DFT results

DFT (r2SCAN) predicts that Sb substituting for Se in a sheet of ZrSn2Se6 (1 in 24) has a calculated largest spacing between adjacent energy levels near the Fermi level of 0.350 eV and a calculated electronic gap between occupied and empty levels of 0.000 eV. DFT (r2SCAN) gives the (110) surface plane of tetragonal AlBiNi₂Ti₂ (#122) (8.3 Å slab) a specific surface energy of 1.8 J m⁻².